ceria (CeO2) (Fm-3m), under uniaxial strain of +2.4% in the [110] direction | r2SCAN | density: 7.065 g/cm³ | mean distance to the nearest neighbour: 2.333 Å | shortest distance from Ce to its first shell of neighbours: 2.333 Å | longest distance from Ce to its first shell of neighbours: 2.387 Å | mean transverse strain: -0.790 %; vs measured: unstrained CeO2 (cubic, Fm-3m): density 7.13 g/cm³ (polycrystal, 294 K)
tetragonal O4SnTi (I-4m2), 1/1 SL | r2SCAN | density: 5.032 g/cm³ | mean distance to the nearest neighbour: 1.989 Å | lattice constant a: 3.861 Å | lattice constant c: 10.21 Å | mean distance from Ti to its 6 nearest neighbours: 1.984 Å | mean distance from Sn to its 6 nearest neighbours: 2.046 Å
MoTaV2Ge2 (P4mm) | r2SCAN | density: 9.770 g/cm³ | mean distance to the nearest neighbour: 2.564 Å | lattice constant a: 3.569 Å | lattice constant c: 6.993 Å | mean distance from the Mo site to its 5 nearest neighbours: 2.623 Å
CsVCl6 (F-43m) | HSE06 | density: 2.333 g/cm³ | mean distance to the nearest neighbour: 2.430 Å | lattice constant a: 10.41 Å